Task: estimate the HSE06 ΔSCF on HSE06+D3(BJ) geometries result for an S atom (bonded to 3 Mo at 2.35 to 2.36 Å; 3.1 Å from the defect's centre; 1.5 Å into the monolayer MoS2 from the other interface) at an S vacancy (charge 0; 1.6 Å into the monolayer MoS2 from the interface) in a stack of amorphous Al2O3 on monolayer MoS2 (remark: atoms' shifts narrowly missed their lab check; one small model of the interface).
Answer: S 2p binding energy shift with respect to the same atom without the defect -0.02 eV

Q: What does r²SCAN+rVV10//rev-vdW-DF2 give for MeCp-precovered Ir(211) (1.6 ligands/nm²) with adsorbed NH2 (lateral cell area: 1.82 nm²) (remark: the same calculation in rev-vdW-DF2 missed its lab check on clean surfaces)?
A: The formation energy with NH3(g) and H2(g) as reference states is -1.24 eV.

Q: What does RPBE//rev-vdW-DF2 give for the reaction AlH(CH3)2* → Al(CH3)2* + H* on Al-terminated RuAl(100) precovered with 2.5 (EtCp) per nm² (1.61 nm² cell) (remark: this method puts whole depositions too far uphill; the layer rearranges into a higher form than its reference, and a lower one may exist; an adsorbed state may be short-lived; the search may have missed a lower arrangement of the layer)?
A: The reaction energy for separately adsorbed reactants and products is 1.47 eV.

Task: estimate the binary-encounter-Bethe (BEB) theory on G0W0 levels//ωB97X-D3(BJ) result for gaseous WCl5(OtBu) (name: (tert-butoxo)pentachlorotungsten) (remark: not checked against measurements).
Answer: rate coefficient for ionization by electron impact (Maxwell–Boltzmann distribution, k_BT_e = 2 eV) 6.9e-16 m³/s, rate coefficient for ionization by electron impact (Maxwell–Boltzmann distribution, k_BT_e = 3 eV) 6.4e-15 m³/s, rate coefficient for ionization by electron impact (Maxwell–Boltzmann distribution, k_BT_e = 5 eV) 4.5e-14 m³/s and rate coefficient for ionization by electron impact (Maxwell–Boltzmann distribution, k_BT_e = 10 eV) 2.4e-13 m³/s

Q: What does rev-vdW-DF2 give for the band of the Al-O stretch of OH bonded to Al and Hf (one mode per cell) at the reacting site after the step O-H* + Hf(NMe2)4 → O-Hf(NMe2)3* + HNMe2 on AlN(10-10) with 1 ML OH atop surface Al and 1 ML H atop surface N (one per site) (A_cell = 0.9 nm²) (remark: the product may have lower forms)?
A: The bond length averaged over the stretching bonds is 1.770 Å.

Task: estimate the r²SCAN result for a Ga atom (bonded to 4 O; 3.83 Å from the defect) at an O vacancy with one H 2.3 Å away (charge -1; as H on metal; the missing O was bonded to 3 In; the metals nearest to the vacant site are In at 1.5 Å, In at 1.9 Å, In at 2.3 Å, In at 3.1 Å and In at 3.5 Å) in amorphous indium gallium zinc oxide with an atomic ratio of In:Ga:Zn = 10:1:1 (remark: not checked against measurements; a learned potential made the glass; it may ionize in a larger cell; metals trap two of the electrons, and in HSE06 such forms are almost never as stable as charge +1; without the cell's charged background, about 0.2 eV higher per unit of positive charge; with the core hole its sign may differ).
Answer: Ga 1s XPS binding energy shift (initial-state approximation) referenced to the mean of all Ga sites in the defect-free film -0.26 eV and initial-state Ga 1s core-level shift (CLS) from the same atom's binding energy in the pristine structure -0.06 eV

Task: estimate the r²SCAN result for Ce on In's site in InAlP2 (space group P-4m2).
Answer: minimum Ce–P interatomic distance in charge state +1 2.66 Å, displacement of Ce from the lattice site in charge state +1 0.42 Å, minimum Ce–P interatomic distance in charge state 0 2.74 Å and displacement of Ce from the lattice site in charge state 0 0.08 Å

Task: estimate the RPBE//r²SCAN+rVV10 result for the reaction Sc* + 3 F* + HI(g) → Sc vacancy + ScF2I(g) + HF(g) at a top Sc atom (originally bonded to 6 F) on ScF3(100) at its sixfold site (1.62 nm² cell) (remark: r2SCAN+rVV10 missed its lab check on which materials etch; includes a rearrangement of the surface; the vacancy's form may be peculiar to r2SCAN+rVV10).
Answer: overall reaction energy per removed atom 4.40 eV

Task: estimate the HSE result for Cr on the Ga site in cubic GaP (charge 0, spin 3/2, about C3v symmetry, nucleus: Ga with 4 P at 2.35 to 2.36 Å, 3.96 Å from the atom with the most spin, mean of 3 alike).
Answer: N↑ − N↓ in the atom's Voronoi cell 0.019 electrons, s-projected spin magnetization within the atom's PAW sphere 0.008 electrons and p-orbital spin population in the atom's PAW sphere 0.015 electrons

Task: estimate the harmonic transition-state theory on r²SCAN+rVV10//rev-vdW-DF2 result for the reaction CH3CH(CH3)OH* → CH3C(CH3)OH* + H* on Mo(110) precovered with 3.6 PF3 per nm² (1.12 nm² cell) (remark: the same calculation in rev-vdW-DF2 missed its lab check on clean surfaces' barriers; any barrier to entering the layer is left out; may be too fast, as any rise to the separated fragments isn't counted).
Answer: log10 of the reactive sticking probability at 300 °C, assuming no blocking by the layer -0.1

Q: What does LAK on r²SCAN geometries give for an In atom (bonded to 6 O at 2.10 to 2.25 Å) in amorphous In-Ga-Zn oxide (In:Ga:Zn = 1:4:1) (defect-free, quenched sample 4) (remark: such values missed their lab check, which had only other elements; a learned potential made the glass)?
A: The indium-115 quadrupolar coupling C_Q is -59 MHz.

Q: What does r²SCAN+rVV10 give for the ligand transfer F* + PCl3 → Cl* + PFCl2, which hands Cl to a top Si atom (originally bonded to 3 O and 1 F) on α-cristobalite SiO2(101) with 4.9 F atoms per nm² (A = 1.63 nm² per surface cell)?
A: The Bader charge of the reacting Si at the TS is 3.33 e, the Bader charge of the reacting F at the TS is -0.82 e, the Bader charge of the reacting P at the TS is 1.67 e and the Bader charge of the reacting Cl at the TS is -0.63 e.

Task: estimate the ωB97M-V on a saddle from the learned potential OrbMol-v2 result for the gas-phase oxygen transfer Ru(CH3)Cp(CO) + N2O → RuO(CH3)Cp(CO) + N2 (remark: not checked against measurements; DFT didn't confirm this saddle; a far lower saddle may exist).
Answer: ZPE-uncorrected energy of TS 2 of 2 relative to separated reactants, triplet path 48.0 kJ/mol

Task: estimate the r²SCAN+rVV10 result for an unsupported (111) nanosheet comprising 10 cationic layers of orthorhombic Pca21-Hf0.5Zr0.5O2 (polar axis: c, ordering: alternate Hf and Zr planes, adsorbates per 45 Å²: 1 OH⁻ on positive face, 1 H⁺ on negative face) (remark: not checked against measurements; sensitive to the arrangement of H).
Answer: E_vac(P+ face) − E_vac(P− face) 0.94 eV and ionization energy shift with respect to the bare film (referenced to the bulk band edge, average of both faces) -0.61 eV

Task: estimate the r²SCAN result for self-trapped holes (a peroxide at charge +2) in amorphous In-Ga-Zn oxide (In:Ga:Zn = 4:2:3) (remark: a learned potential made the glass; not checked against measurements, and a related check on crystals missed).
Answer: standard deviation of the (+2/0) charge transition level across sites at the top of the valence band 0.16 eV and standard deviation σ of the height of the (+2/0) defect transition level above the valence band edge, over sites at the VB top 0.17 eV

Q: What does DD-r²SCAN give for Fe on the Zr site in monoclinic ZrO2 (space group P21/c) (total spin moment of 5 μB in the +1 charge state and 4 μB in the 0 charge state) (remark: the spin is unsure; a lower electronic state was found; the host also self-traps holes; from an extrapolated curve; such barriers missed their lab check, and real ones can be far lower)?
A: The classical thermal barrier for hole capture from the 1D configuration-coordinate model, starting charge state 0 is 0.00 eV and the Marcus-theory energy barrier to hole capture, initial charge 0 is 0.00 eV.

Q: What does r²SCAN give for In_P near the Al2O3/In-terminated InP(001) interface (4.7 Å into the InP from interface 2, the lower cation-terminated (001) face of InP against Al2O3, at a site bonded to 4 In) (remark: one site in one model; includes a wider rearrangement of the stack; not converged with the cell's size; the same calculation in HSE06 missed its lab check)?
A: The effective correlation energy U (negative for negative-U behavior), charge state +3 is 0.17 eV and the effective correlation energy U (negative for negative-U behavior), charge state +2 is -0.02 eV.

Q: What does optB88-vdW//rev-vdW-DF2 give for the decomposition of N(CH3)2* to CH3NCH2* + H* over aluminum-terminated Al3Ti(110) with preadsorbed carbon (11.4 atoms/nm²) (lateral cell area: 1.4 nm²) (remark: the same calculation in rev-vdW-DF2 missed its lab check on clean surfaces' barriers; the surface itself rearranges; an adsorbed state may be short-lived; the barrier may be too high, as the path starts above the reactants' lowest state; may include a further rebuilding of the surface)?
A: The activation energy (E_a) relative to the adsorbed reactant state is 1.22 eV.

Q: What does r²SCAN+rVV10 give for the reaction Si-O + H2S → Si-SH + H-O of one molecule with one Si-O bond in porous OSG (SiCOH) with CH3/Si = 2/3 (Si27C18O45H54 cell) (for a single site chosen for its low-energy product, bond length 1.63 Å, the Si under attack bound to 3 O and 1 C and the departing O to 2 Si at 151° to that bond) (remark: this method missed its lab check on reaction energies; the glass is a bond-switching model)?
A: The reaction Gibbs energy at 25 °C and 1 bar partial pressure of each gas is 0.75 eV, the reaction Gibbs energy at 400 °C and 1 bar partial pressure of each gas is 1.34 eV and the reaction Gibbs energy at 900 °C and 1 bar partial pressure of each gas is 2.06 eV.

Task: estimate the CCSD(T)//ωB97X-D3(BJ) result for the vapor-phase conversion of TaH(CH3)3Cl and AlH3 into TaH2(CH3)3 and AlH2Cl by exchange of ligands (remark: not checked against measurements).
Answer: H(products) − H(reactants) at 298 K 20.0 kJ/mol

Q: What does rev-vdW-DF2 give for the band of the bend of GeH bonded to Ge and two Si (2 modes per cell) at the reacting site before the step O-H* + Hf(NMe2)4 → O-Hf(NMe2)3* + HNMe2 on Si0.5Ge0.5(100) in which the dimer Si carries OH and the dimer Ge carries H, alternating sides along the row (A_cell = 1.2 nm²) (remark: not checked against measurements; one random arrangement of the alloy)?
A: The I_IR per cell (E ⊥ surface) is 0.8 km/mol.

Q: What does harmonic transition-state theory on RPBE//rev-vdW-DF2 give for the reaction Hf(MeCp)* → Hf(cyclo[C(CH2)CHCHCHCH])* + H* on Hf/N-terminated HfN(100) (remark: the barrier may be too low, as DFT didn't follow the whole path)?
A: The log10 of the forward rate coefficient in s⁻¹ at 200 °C is 3.7, the log10 of the forward rate coefficient in s⁻¹ at 300 °C is 5.2, the log10 of the forward rate coefficient in s⁻¹ at 400 °C is 6.3 and the common logarithm of the rate constant of the back reaction in s⁻¹ per site, at 300 °C and unit coverages is 3.5.

Q: What does rev-vdW-DF2 give for the elementary step SiH3CH3* → SiH2CH3* + H* on CoSi(100) (Co/Si termination, Si precoverage 13.7 nm⁻²) (lateral cell area: 1.17 nm²) (remark: not checked against measurements)?
A: The reaction energy for separately adsorbed reactants and products is -1.00 eV.

Q: What does r²SCAN+rVV10//rev-vdW-DF2 give for the dissociation of adsorbed N2O into adsorbed NO and N on CH2CHCH2-precovered Ru(0001) (2.9 CH2CHCH2 per nm²) (lateral cell area: 1.02 nm²) (remark: not checked against measurements)?
A: The reaction energy for separately adsorbed reactants and products is -2.11 eV.

Task: estimate the LAK on r²SCAN geometries result for an O atom (bonded to 3 Ga; 3.16 Å from the defect) at an O vacancy (charge +2; the missing O was bonded to 2 Ga; nearest metals Ga at 2.5 Å, Ga at 2.9 Å, Ga at 3.2 Å, Ga at 3.4 Å and Ga at 3.6 Å) in non-crystalline Ga2O3 (remark: such values missed their lab check; a learned potential made the glass; includes a lasting rearrangement of the glass).
Answer: NQCC C_Q for ¹⁷O 6.63 MHz

Q: What does r²SCAN-D4/SMD//B3LYP-D4 give for hydrated HF2⁻ cleaving the Si-Si bond of SiF3-SiH2CH3, a cluster model of C-doped Si (microsolvated by 3 extra waters, 1 mol/L etchant, associative route) (remark: this method missed its lab check)?
A: The Gibbs free energy of the first transition state (Si-F bond formation) relative to the separated reactants at 25 °C is 15.4 kJ/mol, the G(first intermediate, adduct) − G(separated reactants) at 25 °C is -16.3 kJ/mol, the ΔG‡ of TS2 (Si–F bond making with H transfer, 25 °C) measured from the separated reactants is 8.7 kJ/mol, the relative free energy at 25 °C of the adduct formed as the second intermediate, with the sum of the isolated reactants set to zero is 2.8 kJ/mol, the Gibbs energy of the third transition state relative to the separated reactants (Si-Si breaks and 2 H transfers, 25 °C) is 57.5 kJ/mol and the ΔG of the product complex vs. separated reactants (25 °C) is -150.3 kJ/mol.

Task: estimate the r²SCAN + harmonic transition-state theory result for O vacancy near the amorphous HfO2/amorphous SiO2 interface (1.4 Å into the amorphous SiO2 from interface 2, total charge +1, reaction: H in the O vacancy → the vacancy + H on a nearby anion) (remark: one path at one site in one model; an end point may not be fully relaxed; may include a change elsewhere in the stack; more than one step, with one saddle converged; the reactants have a lower arrangement; only H's modes are counted; no tunnelling; not checked against measurements).
Answer: forward H/D kinetic isotope effect at 125 °C 2.1 and forward H/D kinetic isotope effect at 400 °C 1.7

Q: What does rev-vdW-DF2 give for the transition state for diffusion of F into the Si-terminated tetragonal MoSi2(112) surface (the most weakly bound atom of an adsorbed layer of 9.7 F atoms/nm² (8 per cell), with the others left on the surface, between its most stable site on the surface and that up to 2.15 Å deep) (remark: a whole plane shifted sideways, so it may depend on the slab's size)?
A: The F height above the topmost atoms of the clean surface is -2.31 Å, the r(F–nearest Si) is 1.79 Å, the r(F–nearest Mo) is 2.09 Å, the distance from F to its nearest F neighbor in the adlayer is 3.90 Å and the net Bader charge of F is -0.94 e.

Task: estimate the r²SCAN result for dissolved Ti in Ni3Si (space group Pm-3m) (rich limits from the elemental reference phases or the onset of spontaneous vacancy formation, neglecting secondary compound phases) (remark: not checked against measurements).
Answer: equilibrium activation energy for diffusion by the interstitial mechanism, relative to its most stable site (Ni-rich limit) 6.31 eV and equilibrium activation energy for diffusion by the interstitial mechanism, relative to its most stable site (Si-rich limit) 5.38 eV

Task: estimate the HSE result for a Si₂Ge-back-bonded Ge dangling bond near the interface of SiO2 with strain-free Si0.5Ge0.5(001) (0.5 Å into the Si0.5Ge0.5 from interface 2, total charge +1, reaction: Ge-H → bare Ge + H in a nearby bond) (remark: one path at one site in one model; the products have a lower arrangement; this method missed its lab check).
Answer: E_FS relative to neutral passivated site + hole at Si0.5Ge0.5 VBM 1.94 eV

Q: What does optB88-vdW//rev-vdW-DF2 give for the decomposition of AlH(CH3)2* to Al(CH3)2* + H* over Al/Sc-terminated Al3Sc(111) in the presence of coadsorbed N(CH3)2 (4.3 nm⁻²) (lateral cell area: 1.16 nm²) (remark: the same calculation in rev-vdW-DF2 missed its lab check on clean surfaces' barriers; any barrier to entering the layer is left out)?
A: The energy of the activated complex relative to the reactant in the gas phase is -1.39 eV.

Task: estimate the r²SCAN result for the Ti-for-Mo substitution at the coincidence interface of Si-terminated 3C-SiC(111) on tetragonal MoSi2(110) (most favorable segregation site, 1 solute per 0.71 nm², supercell with 4:9 surface cells, rotation angle 0.1°, in-plane strains in SiC of -2% and -2.3%) (remark: an idealized interface, with no sites tried inside the SiC).
Answer: closest Ti-Si separation at the solute atom 2.63 Å, closest Ti-C separation at the solute atom 2.64 Å, closest Ti-Mo separation at the solute atom 3.32 Å, Bader charge of the Ti solute 1.27 e, Hirshfeld spin moment of the Ti solute 0.00 μB and Voronoi cell volume of the Ti solute 14.6 Å^3